DFT results

r²SCAN run on InP (indium phosphide) (F-43m), constant hydrostatic P = −2 GPa, (111)[11-2] shear, other σ_ij relaxed, stress and strain referenced to the state under P alone finished: d(In–P) of the most stretched bond at shear strain γ = 38.5% = 2.671 Å, d(In–P) of the most stretched bond at shear strain γ = 42% = 2.681 Å, d(In–P) of the most stretched bond at shear strain γ = 45.5% = 2.693 Å, d(In–P) of the most stretched bond at shear strain γ = 49% = 2.702 Å